{"formula": "Ga2B2N3P", "sg": "#156", "case": "on the lattice of Al2B2N3P", "xc": "PBE+D3(BJ)", "mean distance to the nearest neighbour [Å]": 1.891, "mean distance from the Ga site to its first shell of neighbours [Å]": 2.519}
{"formula": "B1 VC", "case": "on the lattice of VN", "xc": "GGA-PBE", "mean distance to the nearest neighbour [Å]": 2.060, "mean distance from the C site to its 6 nearest neighbours [Å]": 2.060}
{"formula": "V2N", "sg": "#141", "case": "+3.38% shear strain between [110] and [001]", "xc": "GGA-PBEsol", "mean distance to the nearest neighbour [Å]": 1.928, "shortest distance from N to its first shell of neighbours [Å]": 1.928, "longest distance from N to its first shell of neighbours [Å]": 1.986}
{"formula": "Ni2FeMn", "sg": "#119", "case": "+3.6% biaxial strain in the (001) plane, other dimensions held", "xc": "GGA-PBEsol", "remark": "not the ground state", "mean distance to the nearest neighbour [Å]": 2.559, "shortest distance from Fe to its first shell of neighbours [Å]": 2.559, "longest distance from Fe to its first shell of neighbours [Å]": 2.576}